When rhombohedral Co₃SiZr₂ (R3̄m, #166) is calculated with r2SCAN, the crystallographic density D_x is 7.87 g/cm3, the E_hull (compound itself excluded from the hull) is 63 meV/atom, the cohesive energy (E_coh) is 5.51 eV/atom and the DOS at the Fermi level is 0.62 per eV per atom.
We ran r2SCAN on FeCo2 (Fmmm) and found that its crystallographic density D_x is 8.57 g/cm3, its E_hull (compound itself excluded from the hull) is 65 meV/atom, its cohesive energy (E_coh) is 4.79 eV/atom and its DOS at the Fermi level is 0.77 per eV per atom.